First-principles data

compound; space group; method; result
hexagonal NH4Lu2Be2F11; P63; HSE06; calculated band gap 8.5 eV
film of Sc5Si3(0001) [P63/mcm] on Ti2AlC(0001) [P63/mmc]; -; r²SCAN+rVV10; "work of separation 3.56 J/m²; shortest nearest-neighbor distance across the interface 2.63 Å; junction contact potential -0.579 eV"